RbGeSbBr6 in P312
functional: r²SCAN+rVV10
distance to the next valence band: 0.09 eV

K3Nd2SbTe6 in C2/m
functional: r²SCAN+rVV10
distance to the next valence band: 0.07 eV

K3GaSe3 in C2/m
functional: r²SCAN+rVV10
distance to the next valence band: 0.09 eV

BiInO3 in Pnma
functional: DFT (r2SCAN)
distance to the next valence band: 0.00 eV

RaNH in I4mm
functional: DFT (r2SCAN)
distance to the next valence band: 0.00 eV

RbHoP4O12 in P2_1/c
functional: DFT (r2SCAN)
distance to the next valence band: 0.00 eV

Ce2AcCuN4 in Cmcm
functional: DFT (r2SCAN)
distance to the next valence band: 0.00 eV

RbPb2YF8 in Pmmm
functional: DFT (r2SCAN)
distance to the next valence band: 0.43 eV

Cs2Cu2HfSe4 in C222
functional: r²SCAN+rVV10
distance to the next valence band: 0.02 eV

NdMo2SbO9 in C2/c
functional: DFT (r2SCAN)
distance to the next valence band: 0.00 eV

RbNdP4O12 in C2/c
functional: DFT (r2SCAN)
distance to the next valence band: 0.00 eV

Ba4Nb2WO12 in R3m
functional: DFT (r2SCAN)
distance to the next valence band: 0.00 eV

CaB2O4 in P63
functional: DFT (r2SCAN)
distance to the next valence band: 0.02 eV

BaAsH in P21/m
functional: r²SCAN+rVV10
distance to the next valence band: 0.00 eV

Ag2HgGeSe2S2 in C2
functional: r²SCAN+rVV10
distance to the next valence band: 0.03 eV

CsAgCdCl4 in P2_1/m
functional: r²SCAN+rVV10
distance to the next valence band: 0.24 eV